Computed values

- ordered Rb0.5K0.5O (#39), m/n superlattice, m = 1, n = 1: DFT (r2SCAN) calculated band gap 2.77 eV
- Hf4ZrTiN2 (Cmmm), 2 + 2 superlattice: r²SCAN+SOC (remark: doubtful: it includes the strain energy of another functional's geometry) formation energy per atom -0.97 eV per atom
- Mn3Fe3Co2 (#11), m/n superlattice, m = 2, n = 2: DFT-PBEsol calculated density 9.374 g/cm3, average distance from each atom to its closest neighbor 2.380 Å, lattice constant a 4.222 Å, length of lattice vector b 4.881 Å, c 7.739 Å, angle between the a and c axes of the conventional cell 90.03 °
- CrHfC2 (#141): DFT (LDA) (remark: doubtful) formation energy per atom -0.24 eV per atom
- ordered Sr1.5Ca1.5Zn (#47), m/n superlattice, m = 1, n = 1: SevenNet-l3i5 (machine-learned potential) average volume per atom 39.1 Å³/atom
- YLu (P-3m1), 4 + 4 superlattice: hybrid DFT (HSE06) DOS within ~0.4 eV of E_F 1.393 states/eV per atom
- AuIn (#62): hybrid DFT (HSE06) average volume per atom 21.3 Å³/atom
- Ti2Pt (I4/mmm): PET-OMat-S (machine-learned potential) K_0 152 GPa
- UCo4Sn (#216): DFT (LDA) average volume per atom 13.1 Å³/atom
- TiNbAl2 (#123), m/n superlattice, m = 2, n = 2: BEEF-vdW average volume per atom 16.5 Å³/atom
- ordered Cd0.5Hg0.5O (#51), m/n superlattice, m = 1, n = 1: HSE06+D3(BJ) calculated band gap 0.00 eV
- YNi2SiGe (#129), m/n superlattice, m = 1, n = 1: hybrid DFT (HSE06) DOS within ~0.4 eV of E_F 0.388 states/eV per atom
- MgZnC (#123), m/n superlattice, m = 4, n = 4: PET-OMat-S (machine-learned potential) average volume per atom 12.6 Å³/atom
- Pt2In3 (#164): WC DOS within ~0.4 eV of E_F 0.262 states/eV per atom
- Mn2CoIrPt4 (#123), m/n superlattice, m = 1, n = 1: hybrid DFT (HSE06) (remark: doubtful: it includes the strain energy of another functional's geometry) formation energy per atom -0.46 eV per atom
- Rh4CuAl3 (Pmmm): PBEsol+DMFT largest screened d-shell local moment in the paramagnetic phase 0.087 Bohr magnetons, highest instantaneous on-site magnetic moment of the d electrons 1.149 Bohr magnetons, quasiparticle mass renormalisation 1.109
- CoN (#216): hybrid DFT (HSE06) (remark: doubtful: it includes the strain energy of another functional's geometry) formation energy per atom 0.59 eV per atom
- ordered Ba0.5Ca0.5ZnBiH (#6), m/n superlattice, m = 1, n = 1: DFT-PBEsol hole conductivity effective mass (directional harmonic mean) 0.078 m0
- Rb2MnBr4 (#139): DFT (LDA) (remark: not the ground state) largest single-site spin moment (m_max) 4.257 Bohr magnetons, magnetocrystalline anisotropy energy (MAE, easy axis positive) -0.023 meV per atom, magnetocrystalline anisotropy constant K (K > 0 for an easy axis) -0.111 MJ/m³, μ_orb of the most magnetic element 0.013 Bohr magnetons
- LaCoIn2Bi (P4/mmm): DFT (r2SCAN) lattice constant a 5.006 Å, c 5.116 Å, calculated density 8.244 g/cm3, average distance from each atom to its closest neighbor 2.721 Å, average nearest-neighbor distance around In (CN = 2) 2.503 Å
- TiTaCN (#12): hybrid DFT (HSE06) calculated band gap 0.00 eV
- Co4ZrTiSi4 (P4/mmm), 1 + 1 superlattice: DFT (LDA) DOS within ~0.4 eV of E_F 0.631 states/eV per atom
- TaAu3Zn2 (P4/mmm): MACE-MPA-0 (machine-learned potential) K_0 135 GPa
- ordered In0.5Ga0.5P (#156), m/n superlattice, m = 2, n = 2: DFT (r2SCAN) Debye characteristic temperature from elastic data 357.6 K
- Cu3In (#139): DFT (LDA) DOS within ~0.4 eV of E_F 0.284 states/eV per atom
- ZrPdPtGe2 (#119): PET-OMAD-S (machine-learned potential) elastic stiffness constant C44 22.42 GPa, maximum phonon frequency at Γ (simulation cell) 329.5 1/cm, ν_H 0.434, polycrystalline longitudinal sound velocity 4.148 km s⁻¹, shear sound speed (polycrystalline) 1.418 km s⁻¹, Debye characteristic temperature from elastic data 188.0 K
- ordered YSn0.5Ge0.5 (#38), m/n superlattice, m = 3, n = 3: MACE-MPA-0 (machine-learned potential) formation energy per atom -0.82 eV per atom
- TiCd (P4/nmm): hybrid DFT (HSE06) DOS within ~0.4 eV of E_F 0.396 states/eV per atom
- TaV5 (#164): revTPSS (remark: doubtful: it includes the strain energy of another functional's geometry) formation energy per atom 0.04 eV per atom
- Ni2SnTe2, two-dimensional (2D) nanosheet: HSE06+D3(BJ) DOS within ~0.2 eV of E_F 0.325 states/eV per atom
- Pd2CuNiIn4Bi2 (#156), m/n superlattice, m = 1, n = 1: DFT (r2SCAN) DOS within ~0.4 eV of E_F 0.415 states/eV per atom
- PtGeO (#29): WC calculated band gap 1.02 eV